{"compound": "hexagonal Pt2B", "space_group": "P63/mmc", "system": "(10-10) surface, terminated by Pt2B over Pt2B", "method": "r2SCAN", "γ_surf [J/m^2]": 1.21}
{"compound": "tetragonal perovskite SZO", "system": "oxygen-site vacancy, site at 0 0 0.25, multiplicity 4, Wyckoff letter a", "method": "r2SCAN with HSE06 band edges", "remark": "further charges may be stable; The perfect crystal gains by a distortion that a defect or a carrier set off in another calculation, so it is probably unstable at 0 K, and these numbers are for the undistorted form", "0–0 transition energy for hole capture starting from charge state +1 [eV]": 3.68, "lattice relaxation energy for hole capture by the +1 charge state [eV]": 1.26, "mean phonon energy Eph for capture of a hole by the +1 charge state [meV]": 50, "lower bound on the HR factor for hole capture at charge +1": 25.2, "classical activation energy for non-radiative capture of a hole by the defect with charge +1 [eV]": 1.15, "emission maximum assuming radiative hole capture by a center of charge +1 [eV]": 2.41}
{"compound": "tetragonal Cd2OS", "space_group": "I-42d", "system": "cadmium interstitial migration, ion charge: 2, path: the easiest", "method": "HSE06 on a learned potential's paths", "Em [eV]": 0.34}
{"compound": "rhombohedral Ge3Te4", "space_group": "R-3m", "method": "r2SCAN+rVV10", "DOS at EF with SOC [per eV per atom]": 0.61}